First-principles data

r²SCAN gives a random mixed crystal of LaRh1−xPtx (x = 0.5) (space group #63) an average La–Rh nearest-neighbor distance of 3.06 Å, an average La–Pt nearest-neighbor distance of 3.10 Å, a mean nearest-neighbour Rh–Rh distance of 3.02 Å, an average Rh–Pt nearest-neighbor distance of 2.99 Å and a mean nearest-neighbour Pt–Pt distance of 2.98 Å. r²SCAN gives a random mixed crystal of (CrxNb1−x)2B3 (x = 0.75) (space group #63) an enthalpy of mixing of 52.8 meV per atom, a regular solution parameter Ω of 0.704 eV per shared site, a density of 6.04 g/cm3 and a volume in excess of the Vegard's law prediction of 1.9 %. r2SCAN+rVV10 predicts that the (001) surface of monoclinic Sn5Se7 (tin selenide) (space group #12) (Se-terminated, with Sn beneath) has an avg. surface energy γs of 0.25 J m-2 and a mean direction-averaged surface stress (tensile positive) of 0.2 N/m. r2SCAN with HSE06 band edges predicts that the B self-interstitial in orthorhombic Ra2B5O9I (space group #34) has a number of unpaired electrons per defect of charge +3 of 0.00, a number of unpaired electrons per defect of charge +2 of 1, a number of unpaired electrons per defect of charge +1 of 0.00, a number of unpaired electrons per defect of charge 0 of 1, a number of unpaired electrons per defect of charge -1 of 2 and a number of unpaired electrons per defect of charge -2 of 3.